Simulation summary

formula	symmetry	system	theory	remark	result
ordered InTe$_{0.5}$Se$_{0.5}$	-	sheet	DFT (r2SCAN)	doubtful	ionization potential 5.93 eV
ordered Mg$_{0.5}$Cd$_{0.5}$S$_{0.5}$Te$_{0.5}$	P3m1, no. 156	(11$\bar{2}$0)-oriented surface, 8.6 Å thick film	DFT (PBEsol)	-	calculated smallest direct gap 1.887 eV